Computed values

ytterbium-doped wurtzite AlN (16.7% of cation sites) (stress-free, one quasi-random Al40Yb8N48 cell, single domain) was studied in r2SCAN+rVV10 (remark: this method missed its lab check), where its piezoelectric coefficient d33 equals 9.9 pm/V, its piezoelectric coefficient d31 equals -4.1 pm/V, its piezoelectric coefficient d15 equals -3.3 pm/V and its clamped-film piezoelectric coefficient d33,f along c equals 6.43 pm/V.